Relaxed structures from a DFT study of Ni on Au's site at the 1/2⟨110⟩ edge dislocation in Au (Fm-3m)

They can include metastable forms and reference structures, such as a clean host or a free molecule. Learned potentials proposed many of the starting structures, and made any amorphous part.

The defect in the dipole's cell (Au743Ni), relaxed in PBEsol with the first 498 atoms held:
744
Lattice="45.2454 0 0 0.075 28.1256 2.5003 0 0 10.0012" pbc="T T T"
Au 8.725 1.284 0.74
Au 23.876 1.319 0.722
Au 11.742 1.388 0.701
Au 14.77 1.437 0.68
Au 17.816 1.442 0.676
Au 20.855 1.407 0.688
Au 36.059 7.801 0.727
Au 38.954 7.782 0.73
Au 41.85 7.791 0.73
Au 44.748 7.834 0.726
Au 2.397 7.917 0.72
Au 30.279 7.947 0.721
Au 33.164 7.853 0.723
Au 5.265 8.04 0.729
Au 27.429 8.082 0.746
Au 2.692 1.002 0.824
Au 5.706 1.143 0.784
Au 8.085 8.195 0.786
Au 24.631 8.24 0.828
Au 44.934 0.892 0.854
Au 10.857 8.327 0.906
Au 21.872 8.342 0.965
Au 19.122 8.338 1.106
Au 13.607 8.359 1.054
Au 16.362 8.323 1.15
Au 13.216 3.692 1.431
Au 16.287 3.703 1.404
Au 19.368 3.695 1.414
Au 7.133 3.493 1.539
Au 25.469 3.533 1.517
Au 10.166 3.622 1.484
Au 22.427 3.647 1.46
Au 1.121 3.234 1.616
Au 43.388 3.154 1.634
Au 4.117 3.352 1.584
Au 40.397 10.148 1.553
Au 0.866 10.234 1.57
Au 34.683 10.187 1.561
Au 37.539 10.153 1.553
Au 43.256 10.17 1.56
Au 3.706 10.35 1.588
Au 31.834 10.263 1.575
Au 29.002 10.393 1.602
Au 6.524 10.511 1.628
Au 26.188 10.561 1.65
Au 0.771 17.392 1.59
Au 9.333 10.673 1.691
Au 23.378 10.706 1.72
Au 3.58 17.543 1.659
Au 6.395 17.71 1.705
Au 9.23 17.838 1.727
Au 12.082 17.915 1.736
Au 14.941 17.947 1.742
Au 17.8 17.95 1.741
Au 20.657 17.926 1.733
Au 23.508 17.863 1.718
Au 12.148 10.764 1.77
Au 14.959 10.774 1.836
Au 17.758 10.766 1.849
Au 20.563 10.766 1.799
Au 14.734 5.961 2.128
Au 17.836 5.956 2.11
Au 11.62 5.932 2.216
Au 20.948 5.943 2.174
Au 27.104 5.74 2.337
Au 8.536 5.837 2.303
Au 24.056 5.868 2.272
Au 38.944 5.437 2.425
Au 41.877 5.451 2.424
Au 44.818 5.5 2.414
Au 2.53 5.586 2.391
Au 30.101 5.614 2.378
Au 5.511 5.705 2.356
Au 41.815 12.536 2.389
Au 44.653 12.575 2.41
Au 2.242 12.672 2.435
Au 22.379 27.209 2.439
Au 13.37 27.258 2.431
Au 16.373 27.289 2.425
Au 19.377 27.273 2.427
Au 5.064 12.825 2.466
Au 7.881 12.995 2.504
Au 24.837 13.035 2.514
Au 10.707 13.117 2.546
Au 2.024 19.863 2.49
Au 4.35 26.916 2.527
Au 7.366 27.061 2.485
Au 10.372 27.181 2.451
Au 22.01 13.134 2.558
Au 13.537 13.169 2.586
Au 16.361 13.175 2.608
Au 19.182 13.169 2.596
Au 4.832 20.02 2.564
Au 7.691 20.152 2.58
Au 10.581 20.245 2.574
Au 13.479 20.298 2.568
Au 16.376 20.317 2.565
Au 19.271 20.307 2.564
Au 22.166 20.265 2.566
Au 1.331 26.782 2.569
Au 10.233 1.343 3.22
Au 13.253 1.419 3.188
Au 16.292 1.444 3.176
Au 19.338 1.43 3.18
Au 22.366 1.37 3.203
Au 34.611 7.822 3.225
Au 37.507 7.788 3.229
Au 40.402 7.783 3.231
Au 43.299 7.808 3.229
Au 0.952 7.87 3.223
Au 31.719 7.895 3.221
Au 3.836 7.973 3.221
Au 28.848 8.009 3.228
Au 6.682 8.115 3.25
Au 1.189 0.941 3.341
Au 4.198 1.07 3.305
Au 7.216 1.216 3.263
Au 26.023 8.162 3.279
Au 9.475 8.27 3.34
Au 0.808 15.003 3.265
Au 3.63 15.142 3.306
Au 6.448 15.313 3.343
Au 23.248 8.304 3.393
Au 9.273 15.454 3.371
Au 12.109 15.536 3.394
Au 20.619 15.545 3.396
Au 23.454 15.48 3.37
Au 14.947 15.566 3.411
Au 17.783 15.567 3.412
Au 6.047 22.423 3.434
Au 9.021 22.534 3.402
Au 11.973 22.612 3.381
Au 20.78 22.63 3.375
Au 14.911 22.654 3.371
Au 17.844 22.66 3.369
Au 12.233 8.358 3.48
Au 20.498 8.352 3.541
Au 3.036 22.29 3.481
Au 14.983 8.34 3.616
Au 17.743 8.322 3.647
Au 14.748 3.701 3.913
Au 17.829 3.701 3.905
Au 20.9 3.68 3.934
Au 26.984 3.461 4.044
Au 8.648 3.562 4.013
Au 23.95 3.597 3.988
Au 11.689 3.666 3.956
Au 41.903 3.13 4.138
Au 44.876 3.189 4.128
Au 2.616 3.289 4.102
Au 5.622 3.421 4.063
Au 38.968 10.148 4.053
Au 33.257 10.219 4.068
Au 36.11 10.166 4.057
Au 41.827 10.155 4.056
Au 44.685 10.196 4.064
Au 2.288 10.285 4.078
Au 30.415 10.321 4.086
Au 5.117 10.426 4.105
Au 27.593 10.475 4.123
Au 2.176 17.46 4.127
Au 7.929 10.596 4.157
Au 24.784 10.642 4.183
Au 10.74 10.73 4.23
Au 4.986 17.629 4.186
Au 7.81 17.78 4.218
Au 10.655 17.883 4.233
Au 13.511 17.936 4.24
Au 19.228 17.942 4.238
Au 22.084 17.901 4.227
Au 16.371 17.952 4.243
Au 4.433 24.638 4.248
Au 7.445 24.777 4.207
Au 10.434 24.886 4.177
Au 22.317 24.912 4.167
Au 13.409 24.956 4.161
Au 16.376 24.985 4.156
Au 19.343 24.97 4.157
Au 21.971 10.748 4.261
Au 13.555 10.776 4.307
Au 19.159 10.769 4.331
Au 1.404 24.503 4.301
Au 16.359 10.767 4.351
Au 16.286 5.958 4.608
Au 19.389 5.955 4.633
Au 22.508 5.913 4.725
Au 13.179 5.955 4.667
Au 7.017 5.772 4.833
Au 25.588 5.808 4.809
Au 10.07 5.893 4.764
Au 37.477 5.444 4.924
Au 40.41 5.44 4.926
Au 1.049 5.539 4.904
Au 43.346 5.471 4.921
Au 4.016 5.642 4.875
Au 31.586 5.562 4.893
Au 28.608 5.674 4.86
Au 43.234 12.549 4.899
Au 0.826 12.616 4.923
Au 0.639 19.795 4.93
Au 11.871 27.226 4.939
Au 20.878 27.247 4.931
Au 14.871 27.28 4.927
Au 17.875 27.287 4.926
Au 3.654 12.743 4.95
Au 6.472 12.912 4.985
Au 26.247 12.959 4.994
Au 9.293 13.065 5.025
Au 23.424 13.094 5.036
Au 3.421 19.942 5.036
Au 2.84 26.845 5.049
Au 5.859 26.99 5.006
Au 8.871 27.126 4.967
Au 12.122 13.151 5.067
Au 14.95 13.175 5.101
Au 17.771 13.173 5.106
Au 20.595 13.158 5.079
Au 6.256 20.09 5.077
Au 9.134 20.204 5.078
Au 12.03 20.277 5.071
Au 14.928 20.312 5.066
Au 17.823 20.316 5.064
Au 20.719 20.291 5.065
Au 45.068 26.729 5.089
Au 8.725 1.284 5.741
Au 23.876 1.319 5.722
Au 11.742 1.388 5.702
Au 14.77 1.437 5.68
Au 17.816 1.442 5.676
Au 20.855 1.407 5.689
Au 36.059 7.801 5.728
Au 38.954 7.782 5.73
Au 41.85 7.791 5.731
Au 44.748 7.834 5.727
Au 2.397 7.917 5.721
Au 30.279 7.947 5.722
Au 33.164 7.853 5.723
Au 5.265 8.04 5.729
Au 27.429 8.082 5.746
Au 44.638 14.96 5.743
Au 2.692 1.002 5.825
Au 5.706 1.143 5.785
Au 8.085 8.195 5.787
Au 24.631 8.24 5.829
Au 2.22 15.065 5.786
Au 5.039 15.228 5.826
Au 44.934 0.892 5.855
Au 10.857 8.327 5.907
Au 7.859 15.39 5.858
Au 24.869 15.425 5.856
Au 10.69 15.503 5.884
Au 22.037 15.52 5.884
Au 13.528 15.556 5.904
Au 16.365 15.569 5.914
Au 19.2 15.56 5.907
Au 7.538 22.482 5.917
Au 10.499 22.578 5.89
Au 13.443 22.638 5.875
Au 19.311 22.649 5.871
Au 22.252 22.601 5.881
Au 16.378 22.661 5.87
Au 21.872 8.342 5.966
Au 1.511 22.229 6.014
Au 4.548 22.358 5.955
Au 19.122 8.338 6.106
Au 13.607 8.359 6.054
Au 16.362 8.323 6.15
Au 13.216 3.692 6.431
Au 16.287 3.703 6.404
Au 19.368 3.695 6.415
Au 7.133 3.493 6.54
Au 25.469 3.533 6.517
Au 10.166 3.622 6.485
Au 22.427 3.648 6.46
Au 1.121 3.234 6.617
Au 43.388 3.154 6.635
Au 4.117 3.352 6.585
Au 40.397 10.148 6.554
Au 0.866 10.234 6.57
Au 34.683 10.187 6.562
Au 37.539 10.153 6.554
Au 43.256 10.17 6.56
Au 3.706 10.35 6.589
Au 31.834 10.263 6.576
Au 29.002 10.393 6.602
Au 6.524 10.511 6.628
Au 26.188 10.561 6.65
Au 0.771 17.392 6.591
Au 9.333 10.673 6.692
Au 23.378 10.706 6.721
Au 3.58 17.543 6.66
Au 6.395 17.71 6.705
Au 9.23 17.838 6.727
Au 12.082 17.915 6.737
Au 14.941 17.947 6.742
Au 17.8 17.95 6.742
Au 20.657 17.926 6.733
Au 23.508 17.863 6.719
Au 5.942 24.71 6.727
Au 8.942 24.836 6.69
Au 11.923 24.926 6.667
Au 20.829 24.947 6.661
Au 14.893 24.976 6.658
Au 17.859 24.983 6.656
Au 12.148 10.764 6.77
Au 14.959 10.774 6.837
Au 17.758 10.766 6.85
Au 20.563 10.766 6.8
Au 2.92 24.567 6.774
Au 14.734 5.961 7.129
Au 17.836 5.956 7.11
Au 11.62 5.933 7.217
Au 20.948 5.943 7.175
Au 27.104 5.74 7.338
Au 8.536 5.837 7.304
Au 24.056 5.868 7.272
Au 38.944 5.437 7.426
Au 41.877 5.451 7.425
Au 44.818 5.5 7.414
Au 2.53 5.586 7.392
Au 30.101 5.614 7.378
Au 5.511 5.705 7.356
Au 41.815 12.536 7.39
Au 44.653 12.575 7.411
Au 2.242 12.672 7.436
Au 22.379 27.209 7.44
Au 13.37 27.258 7.432
Au 16.373 27.289 7.426
Au 19.377 27.273 7.427
Au 5.064 12.825 7.467
Au 7.881 12.995 7.505
Au 24.837 13.035 7.515
Au 10.707 13.117 7.547
Au 2.024 19.863 7.491
Au 4.35 26.916 7.527
Au 7.366 27.061 7.486
Au 10.372 27.181 7.452
Au 22.01 13.134 7.559
Au 13.537 13.169 7.587
Au 16.361 13.175 7.608
Au 19.182 13.169 7.597
Au 4.832 20.02 7.564
Au 7.691 20.152 7.581
Au 10.581 20.245 7.575
Au 13.479 20.298 7.568
Au 16.376 20.317 7.565
Au 19.271 20.307 7.565
Au 22.166 20.265 7.567
Au 1.331 26.782 7.57
Au 10.233 1.343 8.22
Au 13.253 1.419 8.188
Au 16.292 1.444 8.177
Au 19.338 1.43 8.18
Au 22.366 1.37 8.203
Au 34.611 7.822 8.226
Au 37.507 7.788 8.23
Au 40.402 7.783 8.231
Au 43.299 7.808 8.229
Au 0.952 7.87 8.224
Au 31.719 7.895 8.221
Au 3.836 7.973 8.222
Au 28.848 8.009 8.229
Au 1.189 0.941 8.341
Au 4.198 1.07 8.306
Au 7.216 1.216 8.263
Au 6.682 8.115 8.25
Au 26.023 8.162 8.279
Au 9.475 8.27 8.34
Au 0.808 15.003 8.265
Au 3.63 15.142 8.307
Au 6.448 15.313 8.344
Au 23.248 8.304 8.393
Au 9.273 15.454 8.372
Au 12.109 15.536 8.395
Au 20.619 15.545 8.397
Au 23.454 15.48 8.37
Au 14.947 15.566 8.411
Au 17.783 15.567 8.413
Au 6.047 22.423 8.435
Au 9.021 22.534 8.402
Au 11.973 22.612 8.381
Au 20.78 22.63 8.375
Au 14.911 22.654 8.372
Au 17.844 22.66 8.37
Au 12.233 8.358 8.481
Au 20.498 8.352 8.541
Au 3.036 22.29 8.481
Au 14.983 8.34 8.616
Au 17.743 8.322 8.647
Au 14.749 3.701 8.913
Au 17.829 3.701 8.905
Au 20.9 3.68 8.934
Au 26.984 3.461 9.044
Au 8.648 3.562 9.013
Au 23.95 3.597 8.989
Au 11.689 3.666 8.957
Au 41.903 3.13 9.139
Au 44.876 3.189 9.128
Au 2.616 3.289 9.102
Au 5.622 3.421 9.064
Au 38.968 10.148 9.053
Au 33.257 10.219 9.068
Au 36.11 10.166 9.057
Au 41.827 10.155 9.056
Au 44.685 10.196 9.065
Au 2.288 10.285 9.078
Au 30.415 10.321 9.087
Au 5.117 10.426 9.106
Au 27.593 10.475 9.123
Au 2.176 17.46 9.128
Au 7.928 10.596 9.157
Au 24.784 10.642 9.183
Au 10.74 10.73 9.23
Au 4.986 17.629 9.186
Au 7.81 17.78 9.219
Au 10.655 17.883 9.233
Au 13.511 17.936 9.24
Au 19.228 17.942 9.238
Au 22.084 17.901 9.227
Au 16.371 17.952 9.243
Au 4.433 24.638 9.249
Au 7.445 24.777 9.207
Au 10.434 24.886 9.177
Au 22.317 24.912 9.168
Au 13.409 24.956 9.161
Au 16.376 24.985 9.156
Au 19.343 24.97 9.158
Au 21.971 10.748 9.261
Au 13.555 10.776 9.308
Au 19.159 10.769 9.332
Au 1.404 24.503 9.301
Au 16.359 10.767 9.352
Au 16.286 5.958 9.609
Au 19.389 5.955 9.633
Au 22.508 5.913 9.726
Au 13.179 5.955 9.667
Au 7.017 5.772 9.833
Au 25.588 5.808 9.81
Au 10.07 5.893 9.765
Au 37.477 5.444 9.924
Au 40.41 5.44 9.926
Au 1.049 5.539 9.905
Au 43.346 5.471 9.921
Au 4.016 5.642 9.875
Au 31.586 5.562 9.893
Au 28.608 5.674 9.86
Au 43.234 12.549 9.9
Au 0.826 12.616 9.923
Au 0.639 19.795 9.93
Au 11.871 27.226 9.94
Au 20.878 27.247 9.932
Au 14.871 27.28 9.928
Au 17.875 27.287 9.926
Au 3.654 12.743 9.951
Au 6.472 12.912 9.985
Au 26.247 12.959 9.995
Au 9.293 13.065 10.026
Au 23.424 13.094 10.037
Au 3.421 19.942 10.036
Au 2.84 26.845 10.049
Au 5.859 26.99 10.006
Au 8.871 27.126 9.967
Au 12.122 13.151 10.068
Au 14.95 13.175 10.101
Au 17.771 13.173 10.107
Au 20.595 13.158 10.08
Au 6.256 20.09 10.078
Au 9.134 20.204 10.079
Au 12.03 20.277 10.071
Au 14.928 20.312 10.066
Au 17.823 20.316 10.065
Au 20.719 20.291 10.066
Au 45.068 26.729 10.089
Au 44.638 14.96 10.743
Au 2.22 15.065 10.787
Au 5.039 15.228 10.826
Au 7.859 15.39 10.859
Au 24.869 15.425 10.856
Au 10.69 15.503 10.884
Au 22.037 15.52 10.884
Au 13.528 15.556 10.905
Au 16.365 15.569 10.915
Au 19.2 15.56 10.907
Au 7.538 22.482 10.917
Au 10.499 22.578 10.89
Au 13.443 22.638 10.875
Au 19.311 22.649 10.872
Au 22.252 22.601 10.882
Au 16.378 22.661 10.87
Au 1.511 22.229 11.014
Au 4.548 22.358 10.956
Au 5.941 24.71 11.727
Au 8.942 24.836 11.691
Au 11.923 24.926 11.668
Au 20.829 24.947 11.661
Au 14.893 24.976 11.658
Au 17.859 24.983 11.656
Au 2.92 24.567 11.774
Au 29.919 1.032 0.814
Au 26.9 1.18 0.767
Au 35.927 0.835 0.868
Au 38.924 0.797 0.867
Au 41.932 0.822 0.868
Au 32.925 0.914 0.853
Au 37.455 3.119 1.638
Au 40.419 3.111 1.639
Au 34.483 3.17 1.63
Au 31.498 3.26 1.607
Au 28.494 3.387 1.568
Au 31.98 17.444 1.593
Au 29.165 17.582 1.654
Au 26.347 17.748 1.696
Au 39.008 19.779 2.142
Au 36.263 19.743 2.227
Au 41.762 19.752 2.206
Au 33.528 19.878 2.333
Au 33.065 5.518 2.405
Au 36.011 5.459 2.42
Au 36.142 12.55 2.389
Au 38.979 12.53 2.381
Au 33.308 12.605 2.412
Au 30.479 12.713 2.442
Au 44.508 19.752 2.356
Au 27.658 12.874 2.475
Au 30.742 19.895 2.487
Au 28.41 26.948 2.515
Au 25.388 27.096 2.469
Au 27.926 20.058 2.555
Au 25.061 20.184 2.57
Au 37.448 26.638 2.61
Au 40.515 26.646 2.618
Au 34.44 26.708 2.606
Au 43.555 26.689 2.603
Au 31.437 26.8 2.563
Au 25.389 1.253 3.244
Au 37.575 14.925 3.192
Au 40.396 14.923 3.192
Au 43.223 14.936 3.222
Au 34.749 14.962 3.219
Au 31.419 0.973 3.337
Au 28.409 1.105 3.291
Au 31.925 15.044 3.264
Au 29.103 15.187 3.306
Au 26.283 15.355 3.34
Au 37.433 0.819 3.371
Au 40.427 0.802 3.365
Au 43.43 0.85 3.362
Au 34.428 0.875 3.365
Au 26.71 22.458 3.422
Au 23.731 22.562 3.391
Au 35.735 22.138 3.538
Au 32.791 22.235 3.514
Au 29.732 22.324 3.471
Au 45.212 22.183 3.558
Au 38.95 22.137 3.679
Au 42.091 22.139 3.652
Au 38.994 17.331 3.945
Au 36.193 17.329 3.975
Au 41.794 17.323 3.974
Au 33.382 17.395 4.038
Au 35.972 3.141 4.137
Au 38.94 3.113 4.14
Au 32.992 3.211 4.122
Au 29.998 3.321 4.09
Au 44.608 17.347 4.05
Au 30.572 17.504 4.125
Au 27.758 17.67 4.178
Au 24.931 17.812 4.209
Au 28.328 24.67 4.236
Au 25.31 24.809 4.193
Au 31.362 24.535 4.295
Au 37.394 24.371 4.358
Au 40.516 24.384 4.381
Au 43.6 24.415 4.354
Au 34.383 24.454 4.379
Au 37.624 19.764 4.675
Au 40.381 19.774 4.656
Au 43.132 19.738 4.779
Au 34.877 19.75 4.797
Au 34.54 5.484 4.915
Au 37.56 12.536 4.885
Au 40.396 12.532 4.884
Au 31.893 12.65 4.927
Au 34.725 12.57 4.901
Au 32.13 19.844 4.92
Au 29.067 12.788 4.958
Au 29.34 19.981 5.027
Au 29.918 26.877 5.039
Au 26.897 27.024 4.989
Au 23.883 27.158 4.952
Au 26.499 20.127 5.067
Au 23.616 20.23 5.069
Au 38.977 26.635 5.106
Au 35.96 26.684 5.122
Au 42.033 26.659 5.11
Au 32.931 26.762 5.1
Au 36.163 14.94 5.705
Au 38.984 14.928 5.69
Au 41.808 14.926 5.705
Au 33.338 14.992 5.741
Au 29.914 1.035 5.817
Au 26.898 1.181 5.768
Au 30.513 15.106 5.786
Au 27.693 15.271 5.824
Au 35.929 0.84 5.87
Au 38.936 0.81 5.874
Au 41.931 0.822 5.865
Au 32.923 0.916 5.852
Au 28.213 22.392 5.946
Au 25.216 22.514 5.906
Au 31.269 22.264 6.023
Au 37.382 22.143 6.146
Au 34.326 22.168 6.104
Au 43.651 22.153 6.109
Au 40.523 22.139 6.177
Au 37.59 17.34 6.459
Au 40.39 17.332 6.452
Au 43.199 17.326 6.51
Au 34.787 17.351 6.508
Au 37.456 3.121 6.641
Au 40.423 3.116 6.641
Au 34.482 3.17 6.631
Au 31.497 3.26 6.608
Au 28.494 3.388 6.57
Au 31.976 17.43 6.584
Au 29.163 17.582 6.653
Au 26.346 17.747 6.696
Au 26.815 24.743 6.712
Au 23.811 24.866 6.679
Au 45.126 24.45 6.829
Au 29.839 24.596 6.764
Au 35.915 24.416 6.893
Au 38.969 24.385 6.873
Au 42.061 24.395 6.872
Au 32.874 24.471 6.853
Au 38.994 19.787 7.144
Au 36.235 19.774 7.241
Au 41.754 19.752 7.206
Au 33.065 5.518 7.406
Au 36.01 5.459 7.421
Au 38.978 12.534 7.382
Au 33.309 12.604 7.414
Au 36.143 12.552 7.392
Au 30.479 12.712 7.442
Au 33.491 19.774 7.372
Au 44.505 19.752 7.357
Au 27.658 12.873 7.476
Au 30.728 19.896 7.483
Au 28.405 26.95 7.514
Au 25.387 27.096 7.47
Au 27.921 20.058 7.555
Au 25.058 20.184 7.57
Au 40.512 26.646 7.611
Au 34.444 26.712 7.615
Au 37.481 26.667 7.622
Au 43.553 26.688 7.602
Au 31.421 26.812 7.569
Au 25.388 1.253 8.245
Au 37.571 14.939 8.196
Au 40.394 14.926 8.193
Au 43.222 14.936 8.222
Au 34.751 14.969 8.224
Au 31.422 0.968 8.337
Au 28.408 1.106 8.294
Au 31.926 15.041 8.265
Au 29.103 15.185 8.307
Au 26.283 15.354 8.341
Au 37.428 0.815 8.374
Au 40.436 0.811 8.374
Au 34.424 0.87 8.363
Au 43.433 0.851 8.363
Au 26.708 22.458 8.425
Au 23.731 22.563 8.392
Au 29.734 22.32 8.48
Au 32.859 22.199 8.626
Au 45.21 22.183 8.559
Au 38.968 22.144 8.684
Au 42.085 22.139 8.653
Au 35.864 22.179 8.692
Au 38.988 17.337 8.945
Au 41.792 17.324 8.974
Au 44.607 17.347 9.05
Au 36.178 17.368 8.985
Au 35.969 3.139 9.137
Au 38.938 3.111 9.142
Au 32.992 3.209 9.122
Au 29.999 3.319 9.091
Au 33.385 17.395 9.052
Au 30.57 17.496 9.124
Au 27.756 17.668 9.178
Au 24.93 17.812 9.21
Au 28.325 24.67 9.238
Au 25.311 24.81 9.194
Au 31.346 24.527 9.293
Au 34.387 24.423 9.389
Au 37.466 24.413 9.39
Au 40.525 24.392 9.387
Au 43.598 24.415 9.353
Au 37.615 19.771 9.671
Au 40.378 19.775 9.656
Au 43.131 19.738 9.778
Au 34.851 19.871 9.831
Au 34.539 5.484 9.915
Au 37.559 12.54 9.884
Au 40.396 12.531 9.883
Au 34.725 12.575 9.901
Au 31.893 12.652 9.928
Au 32.106 19.817 9.931
Au 29.067 12.788 9.959
Au 29.329 19.976 10.032
Au 29.915 26.877 10.044
Au 26.897 27.025 9.991
Au 23.883 27.158 9.953
Au 26.494 20.127 10.068
Au 23.615 20.231 10.07
Au 35.955 26.679 10.116
Au 39.004 26.657 10.129
Au 42.04 26.663 10.111
Au 32.929 26.751 10.088
Au 36.16 14.95 10.704
Au 38.985 14.925 10.688
Au 41.808 14.925 10.704
Au 33.337 15.002 10.744
Au 30.514 15.107 10.788
Au 27.694 15.272 10.825
Au 28.22 22.394 10.948
Au 25.217 22.516 10.907
Au 31.297 22.256 11.016
Ni 34.277 22.213 11.073
Au 43.651 22.152 11.108
Au 37.373 22.139 11.166
Au 40.521 22.141 11.184
Au 37.594 17.329 11.454
Au 40.393 17.328 11.451
Au 43.201 17.326 11.509
Au 34.78 17.379 11.508
Au 26.816 24.744 11.714
Au 23.811 24.866 11.679
Au 32.907 24.444 11.806
Au 35.845 24.366 11.839
Au 45.127 24.449 11.828
Au 29.851 24.594 11.765
Au 38.968 24.384 11.893
Au 42.066 24.396 11.876
